{"formula": "GaN (10-10) face with all top gallium sites singly occupied by NH2 and all top nitrogen sites singly occupied by hydrogen", "case": "Cl atom (in ClMoO2; bonded to Mo) of the adsorbed product of the step N-H* + MoO2Cl2 → N-MoO2Cl* + HCl, coverage 1.01 × 10¹⁴ cm⁻²", "xc": "PBEsol ΔSCF on r²SCAN+rVV10 geometries", "remark": "not checked against measurements; the product may have lower forms", "Cl 2p3/2 core-level shift (CLS) from the line of Cl bound to Mo in gas-phase MoO2Cl2 [eV]": -4.02}
{"formula": "TaO⁺ formation from gaseous TaO2⁺ by neutral loss of O", "xc": "ωB97M-V//ωB97X-D3(BJ)", "remark": "not checked against measurements", "energy change on dissociation at 0 K [eV]": 5.98}